Computed values

Q: What does ωB97M-V/C-PCM//B3LYP-D4 give for the aqueous cleavage of the Si-Si bond of Si(SiH3)2(OH)-SiH3 (a cluster model of silicon) by NH2O⁻ (3 further explicit waters, etchant at 1 mol/L, associative path) (remark: this method missed its lab check)?
A: The Gibbs energy of the reactant complex relative to the separated reactants (25 °C) is -28.3 kJ/mol, the Gibbs energy of the first transition state relative to the separated reactants (Si-O forms and H transfer, 25 °C) is 6.9 kJ/mol, the Gibbs energy of the first intermediate relative to the separated reactants (adduct, 25 °C) is -12.9 kJ/mol, the Gibbs energy of the second transition state relative to the separated reactants (Si-Si breaks, 25 °C) is 6.8 kJ/mol, the Gibbs energy of the second intermediate relative to the separated reactants (with the bond broken and a new group on the center, 25 °C) is -9.0 kJ/mol and the Gibbs energy of the third transition state relative to the separated reactants (H transfer, 25 °C) is -4.5 kJ/mol.

Task: estimate the rev-vdW-DF2 result for the band of the antisymmetric B-Cl stretch of Cl bonded to B (one mode per cell) at the reacting site after the step Si-H* + BCl3 → Si-BCl2* + HCl on H/Si(100)-(2×1) at 1 ML coverage (one H on each dimerized Si) (1.2 nm² surface cell) (remark: the product may have lower forms).
Answer: mean length of the stretching bonds 1.757 Å

Q: What does harmonic transition-state theory on r²SCAN+rVV10//rev-vdW-DF2 give for the dissociation of adsorbed RhCl(PF3)2 to adsorbed RhCl(PF3) and PF3 on the Rh(111) surface with NH preadsorbed at a coverage of 5.7 nm⁻² (supercell area of 1.57 nm²) (remark: the same calculation in rev-vdW-DF2 missed its lab check on clean surfaces' barriers; the barrier may be too high, as the path starts above the reactants' lowest state; an earlier saddle may be higher; the slab's lower magnetic state isn't used; may be too fast, as any rise to the separated fragments isn't counted)?
A: The log10 of the forward rate constant in s⁻¹ (200 °C) is 6.6, the log10 of the forward rate constant in s⁻¹ (300 °C) is 7.6, the log10 of the forward rate constant in s⁻¹ (400 °C) is 8.2 and the log10 of the reaction probability per collision from the gas (300 °C, if the layer doesn't block it) is 0.0.

Task: estimate the HSE result for a Si dangling bond backed by two C and one N near the nitrided SiO2/4H-SiC(11-20) interface (0.6 Å into the 4H-SiC from interface 1, total charge 0, reaction: Si• + HCl → Si-Cl + H) (remark: one path at one site in one model; the start is hardly a minimum; the reactants have a lower arrangement; the products have a lower arrangement; not checked against measurements).
Answer: reaction energy (final less initial state) -0.42 eV

Q: What does GGA-PBEsol give for vacancies created by randomly removing Cu atoms in CuAl in C2/m (24% of Cu sites, equivalent to 12.0 per 100 total lattice sites)?
A: The root-mean-square displacement of the atoms from their lattice sites is 0.21 Å and the largest principal strain against the perfect crystal at equal volume (in any cell, uncertain by up to 2 points) is 2.6 %.

Q: What does ωB97M-V//r²SCAN+rVV10 give for RuO4 adsorbed on Si0.5Ge0.5(100)-(2×1), with one Cl on each dimer atom (coverage 0.82 per nm², reacted: split into RuO2 (on Ge and Si), O (on Ge and Si) and O (on Si), 2 Ru-O bonds opened) (remark: not checked against measurements; one random arrangement of the alloy; other products may be lower)?
A: The reactive adsorption energy from the gas (negative if exothermic) is -8.43 eV.

Q: What does ωB97M-V/C-PCM//B3LYP-D4 give for the aqueous cleavage of the Si-Si bond of Si(SiH3)(CH3)(OH)-SiH3 (a cluster model of silicon with carbon) by OH⁻ (extra explicit waters: 3, etchant: 1 M, mechanism: associative) (remark: this method missed its lab check)?
A: The Gibbs energy of the reactant complex relative to the separated reactants (25 °C) is -10.9 kJ/mol, the Gibbs energy of the first transition state relative to the separated reactants (Si-O forms and H transfer, 25 °C) is 41.9 kJ/mol, the Gibbs energy of the first intermediate relative to the separated reactants (adduct, 25 °C) is 27.6 kJ/mol, the Gibbs energy of the second transition state relative to the separated reactants (Si-Si breaks, 25 °C) is 39.7 kJ/mol, the Gibbs energy of the second intermediate relative to the separated reactants (with the bond broken and a new group on the center, 25 °C) is -21.3 kJ/mol and the Gibbs energy of the third transition state relative to the separated reactants (H transfer, 25 °C) is -11.4 kJ/mol.

Q: What does r²SCAN give for the point defect Cr_Hf in monoclinic hafnium(IV) oxide in P2_1/c (M_tot = 2 μ_B at q = 0, M_tot = 3 μ_B at q = -1) (remark: such barriers missed their lab check, and real ones can be far lower)?
A: The classical capture barrier from the configuration-coordinate curves (electron capture at charge 0) is 1.17 eV and the Marcus capture barrier (electron capture at charge 0) is 1.51 eV.

Q: What does r²SCAN give for an O atom (bonded to 1 In and 2 Zn; 2.90 Å from the defect) at an O vacancy holding one H (charge +1; as H on metal; the missing O was bonded to 1 In and 3 Zn; nearest metals Zn at 2.0 Å, Zn at 2.0 Å, In at 2.4 Å, Zn at 2.4 Å and Zn at 3.2 Å) in In-Zn-O in the amorphous phase (In:Zn at. ratio 1:3) (remark: not checked against measurements; a learned potential made the glass; without the cell's charged background, about 0.2 eV higher per unit of positive charge; with the core hole its sign may differ)?
A: The initial-state O 1s binding-energy shift (relative to its element's mean in the defect-free film) is -0.52 eV and the initial-state O 1s binding-energy shift (relative to the same atom without the defect) is -0.02 eV.

Q: What does PBE0-D3(BJ)//ωB97X-D3(BJ) give for the gas-phase dissociative electron attachment e⁻ + Sn(CH2tBu)Cl3 → Sn(CH2tBu)Cl2 + Cl⁻ (remark: not checked against measurements)?
A: The thermochemical threshold energy at 0 K is 0.17 eV.

Task: estimate the DD-PBE0 result for a single H substituting for one O in amorphous In–Zn oxide of composition In:Zn = 1:1 (averaged across sites) (remark: a learned potential made the glass; not checked against measurements; in r2SCAN it would probably ionise first at some sites).
Answer: lowest single-hop barrier (charge +1, from H on metal to a hydroxyl) 1.25 eV

Task: estimate the r²SCAN + Boltzmann transport with electron-phonon scattering result for rock-salt ScS in Fm-3m (remark: this method missed its lab check on Hall coefficients for a constant mean free path).
Answer: ordinary weak-field Hall coefficient at 295 K (negative if electron-like) -1.51 ×10⁻¹⁰ m³/C and phonon-limited Hall mobility at 295 K 4.6 cm²/(V s)

Task: estimate the r²SCAN result for H migration by the interstitial mechanism in PtAl2 in Fm-3m (at the highest saddle for diffusion in three dimensions, H next to 2 Al and 2 Pt).
Answer: Bader charge of H -0.51 e and Bader volume of H 5.5 Å³

Task: estimate the r²SCAN+rVV10 result for the reaction MoF6 → MoF5* + F* at a full inhibitor layer of bis(dimethylamino)dimethylsilane (bound by SiMe2(NMe2)2 → SiC4H12N* + C2H6N*; 1.1 per nm²), less one molecule per cell, on bare TiN(100) (1.78 nm² cell).
Answer: reacting Mo-F distance at the transition state 2.56 Å and reacting F-Ti distance at the transition state 1.99 Å

Task: estimate the RPBE//rev-vdW-DF2 result for the dissociation of adsorbed CHCOH into adsorbed CCOH and H on Ir(211) (remark: not checked against measurements).
Answer: reaction energy (each species adsorbed separately) -0.27 eV

Task: estimate the harmonic transition-state theory on optB88-vdW//rev-vdW-DF2 result for the surface reaction Co(CO)(NO)(ads) → Co(NO)(ads) + CO(ads) on Co/Si-terminated CoSi(100) with preadsorbed Si at a coverage of 15.4 nm⁻² (supercell area of 1.17 nm²) (remark: the same calculation in rev-vdW-DF2 missed its lab check on clean surfaces' barriers; the surface itself rearranges).
Answer: log10 of the backward rate constant in s⁻¹ (300 °C, per site at unit coverages) 5.7

Task: estimate the r²SCAN result for moly disilicide in I4/mmm (C11b-type structure, under isotropic tensile stress).
Answer: volume change (at 0.8% mean linear strain) 2.4 %, volume change (at 2% mean linear strain) 6.1 %, volume change (at 4% mean linear strain) 12.5 %, volume change (at 6% mean linear strain) 19.1 %, volume change (at 8% mean linear strain) 26.0 % and volume change (at 10% mean linear strain) 33.1 %

Task: estimate the ωB97X-D3(BJ) result for gaseous HfF4(OMe2) (name: (dimethyl ether)tetrafluorohafnium).
Answer: largest F-Hf-O angle 180 degrees

Task: estimate the ωB97M-V/SMD//B3LYP-D4 with no outer waters result for [Cu(NH3)(OH)(H2O)3]⁺(aq) (square pyramidal, doublet).
Answer: HOMO energy -9.982 eV, LUMO energy (may be a diffuse state) -0.249 eV, continuum solvation energy -351.9 kJ/mol and dipole moment (about the center of mass) 8.80 D

Q: What does scalar-relativistic r²SCAN give for a neutral Be atom interacting with a neutral Hf atom in vacuum (lowest state found, φ defined by V(r) = (Z_1Z_2e²/4πε_0r)φ(r)) (remark: not checked against measurements; lacks spin-orbit coupling, which matters here)?
A: The screening function (0.7 Å apart) is 0.0262, the screening function (0.8 Å apart) is 0.0184, the screening function (0.9 Å apart) is 0.0127, the screening function (1 Å apart) is 0.00878, the screening function (1.1 Å apart) is 0.00606 and the screening function (1.2 Å apart) is 0.00423.

Q: What does rev-vdW-DF2 give for the reaction cyclo[CCHCH2CHCHCHCHCH]* → CHCHCHCHCHCH2CHC* on Al-terminated θ-CuAl2(001)?
A: The C-C distance in the transition state (breaking bond) is 2.24 Å, the magnitude of the transition state's imaginary frequency (rigid slab) is 359 cm-1, the net Bader charge on the adsorbate in the transition state is -2.96 e and the zero-point correction to the forward barrier is -0.08 eV.

Task: estimate the HSE06 on r²SCAN geometries result for an O atom (neighbours Ga at 1.79 Å (which has 3 O), In at 2.11 Å (5 O), In at 2.29 Å (5 O); 2.33 Å from the defect) at an O vacancy holding one H (charge +1; as H on metal; the missing O was bonded to 2 In, 1 Ga and 1 Zn; nearest metals Ga at 1.6 Å, Zn at 2.0 Å, In at 2.2 Å, In at 2.6 Å and Zn at 3.3 Å) in amorphous InGaZnO4 (cooled at 3 K/ps) (remark: such values missed their lab check; a learned potential made the glass; the sign means little, as η is near 1).
Answer: quadrupole coupling C_Q of ¹⁷O -4.33 MHz and field-gradient asymmetry η 0.95

Task: estimate the RPBE//rev-vdW-DF2 result for the reaction BN(C(CH3)(NCH(CH3)2))(CH(CH3)2)* → iPr-amd* + B* on Cu(111) (iPr-amd: N,N'-diisopropylacetamidinate) (remark: not checked against measurements).
Answer: reaction energy (each species adsorbed separately) 2.27 eV

Task: estimate the ωB97M-V//ωB97X-D3(BJ) result for gaseous SiH2MeCl (name: chloro(methyl)silane) (remark: not checked against measurements).
Answer: vertical ionization energy 11.15 eV and adiabatic ionization energy 10.46 eV